Computed values

When Hf$_2$Sn (P6$_3$/mmc, No. 194) is calculated with r²SCAN, the ρ is 12.35 g cm⁻³, the formation energy with respect to competing phases is 65 meV per atom, the cohesion energy is 5.65 eV/atom and the Fermi-level density of states is 0.30 per eV per atom.

When WSi (P4/nmm, No. 129) is calculated with r²SCAN, the shear elastic modulus is 182 GPa and the E is 442 GPa.

We ran r²SCAN on Lu$_8$Y$_7$BiO$_{24}$(20$\bar{2}$1) (P$\bar{3}$m1, No. 164) and found that its surface energy γ is 1.4 J/m2.

We ran r2SCAN+rVV10 on BaNd$_2$Sc$_2$O$_7$ (P4$_2$/mnm, No. 136) and found that its bulk modulus is 151 GPa.